LAK on r2SCAN geometries run on low-density a-InGaZnO4 (ρ = 5.53 g/cm³), O atom (bonded to 3 In; 3.27 Å from the defect) at interstitial H (charge -1; as H on metal; nearest metals Zn at 1.6 Å, Ga at 2.0 Å, Zn at 3.0 Å, Zn at 3.1 Å and In at 3.2 Å) (remark: such values missed their lab check; a learned potential made the glass; usually not the lowest form at this charge) finished: electric quadrupole coupling constant C_Q of the O-17 nucleus = 3.54 MHz